## AgAu6Ba2Zn [C2/m]
r²SCAN results
remark: without LO-TO splitting
top optical phonon: 251 cm⁻¹

## Nb5Ta4 [I4/mmm]
PBEsol results
remark: without LO-TO splitting
top optical phonon: 188 cm⁻¹

## AuMg3Pd2Sc3 [P-62m]
PBEsol results
remark: without LO-TO splitting
top optical phonon: 314 cm⁻¹

## Fe3RhCo2 [P4/mmm]
PBEsol results
remark: without LO-TO splitting
top optical phonon: 284 cm⁻¹

## Ta4Mo5 [I4/mmm]
EAM (force field) results
remark: without LO-TO splitting
top optical phonon: 226 cm⁻¹

## CoFeNi [P4/mmm]
PBEsol results
remark: without LO-TO splitting
top optical phonon: 301 cm⁻¹

## Ag2Au3In4 [P3m1]
PBEsol results
remark: without LO-TO splitting
top optical phonon: 155 cm⁻¹

## La2NTe [P4/nmm]
MACE-MPA-0 (machine-learned potential) results
remark: without LO-TO splitting
top optical phonon: 400 cm⁻¹

## In2GeTe [I-42d]
PBEsol results
remark: without LO-TO splitting
top optical phonon: 238 cm⁻¹

## IrMoTi3 [Cmcm]
PBEsol results
remark: without LO-TO splitting
top optical phonon: 316 cm⁻¹

## Al4Ni5Zr [P4/mmm]
PET-OMat-S (machine-learned potential) results
remark: without LO-TO splitting
top optical phonon: 350 cm⁻¹

## KLiTe2Zn [I-4m2]
PBEsol results
remark: without LO-TO splitting
top optical phonon: 343 cm⁻¹